Formula; Space group; Case; Functional; Result
Al₂As₂InN; Imm2; (100) in-plane biaxial strain of -2.25%; PET-OMat-S (machine-learned potential); lowest optical phonon at the zone centre (negative if imaginary) 97.51 cm⁻¹
AlLiSe₄Zn₂; I4̄; -; DFT-r2SCAN; hole mass (harmonic mean over directions) 0.446 m_e
InIr₂Zr; P4/mmm; -; DFT-r2SCAN; "resistivity from phonons at 300 K (in the basal plane) 23.64 μΩ cm; resistivity from phonons at 300 K (along c) 4.279 μΩ cm; electron-phonon coupling constant λ 0.159; electrons' mean free path at 300 K 18.93 nm"
Ca3AlO4F; I4/mcm; -; r2SCAN+D3(BJ)-ATM; "lowest optical phonon at the zone centre (negative if imaginary) 64.09 cm⁻¹; mean electronic relative permittivity 3.241; long-wavelength refractive index (mean over directions) 1.800; birefringence (extraordinary less ordinary index) -0.006"